First-principles data

We ran r2SCAN on antifluorite lithium oxide (+4.5% uniaxial strain along [001], other dimensions held) and found that its average nearest-neighbor distance ⟨dNN⟩ is 2.010 Å, its minimum distance from Li to its nearest neighbors is 2.010 Å and its distance from lithium to the furthest atom in its first coordination sphere is 2.010 Å.

When monoclinic Ba3Cl2IP3Sr3 (space group No. 8) (-2.4% biaxial strain in the (001) plane) is calculated with r2SCAN (remark: without LO-TO splitting), the highest phonon wavenumber at q = 0 (without LO–TO splitting) is 259 cm-1.

When AgGaSeTe (space group Cc) (at 3 GPa) is calculated with MACE-MPA-0 (machine-learned potential) (remark: without LO-TO splitting), the highest phonon wavenumber at q = 0 (without LO–TO splitting) is 231 cm-1.

When Al4GeHfO10 (space group Amm2) is calculated with r2SCAN+D3(BJ) (remark: doubtful: it includes the strain energy of another functional's geometry), the formation energy from the elements is -3.07 eV atom⁻¹.

When tetragonal PPd5Ti (space group No. 123) is calculated with HISS, the lowest zone-centre optic mode frequency (negative when imaginary) is 95.02 cm-1.

We ran HSE06 on Rb2CsKAg4S4 (space group C2/m) (+2% biaxial strain in the (100) plane, other dimensions held) (remark: without LO-TO splitting) and found that its highest phonon wavenumber at q = 0 (without LO–TO splitting) is 245 cm-1.

We ran HSE06+BSE on monoclinic Ca5MgS6 (space group No. 12) and found that its index of refraction n at a wavelength of 589 nm accounting for electron-hole attraction is 2.393.

When InBiTa2O8 (space group P-1) (-1.6% biaxial strain in the (001) plane) is calculated with HSE06, the calculated minimum vertical band gap is 4.537 eV, the E_strained − E_unstrained is 5.336 meV/atom and the average in-plane stress (tensile positive) is -4.262 GPa.

When In3GaAlSb5 (space group R3m) (+4.5% shear strain between [0001] and [1-100]) is calculated with HSE12s+SOC (remark: doubtful: so small a gap may close between the k-points), the calculated band gap is 0.10 eV.

When Cd7Sn3 (space group C2/m) is calculated with PBEsol, the mean atomic volume is 22.9 A^3/atom.

We ran HSEsol on Cs4Sr4AsPBi2 (space group I4mm) and found that its lowest zone-centre optic mode frequency (negative when imaginary) is 18.66 cm-1.

We ran PBEsol on VFeRhPt (space group Pmmm) (+1% uniaxial strain along [001], other dimensions held) (remark: doubtful) and found that its lowest zone-centre optic mode frequency (negative when imaginary) is 103.3 cm-1.

When rhombohedral InO3Sb (space group No. 160) (at 3 GPa) is calculated with DD-PBE0, the calculated minimum vertical band gap is 5.598 eV.

We ran rVV10 on monoclinic FO2PbSb (space group No. 11) (remark: without LO-TO splitting) and found that its highest phonon wavenumber at q = 0 (without LO–TO splitting) is 599 cm-1.

We ran PBEsol on Ba3Mg3AsN2H3 (space group R3) and found that its C33 is 46.39 GPa, its C44 is 35.08 GPa, its Poisson's ratio (Voigt–Reuss–Hill average) is 0.252, its longitudinal sound speed in the polycrystalline material is 4.206 km/s, its transverse acoustic velocity vT in polycrystalline form is 2.422 km/s and its elastic-constant Debye temperature TD is 303.5 K.

When monoclinic AlInLi2S2Se2 (space group No. 5) is calculated with HSE06, the mean atomic volume is 22.6 A^3/atom.